First-principles data

Pd4Au3 (space group Immm, #71), (110) surface, 11.4 Å thick film by DFT (PBEsol) => surface energy 1.4 J/m²